First-principles data

1. (010)-oriented CsLiZnAl2Te5 surface [No. 17]: HSE06, as a correction to r2SCAN+rVV10 ionisation energy by HSE06 2.03 eV, electron affinity by HSE06 at the most stable face -0.04 eV
2. CsMgGaTe3 [Cmcm], (010) surface: HSE06, as a correction to r2SCAN+rVV10 ionisation energy by HSE06 2.77 eV, electron affinity by HSE06 1.55 eV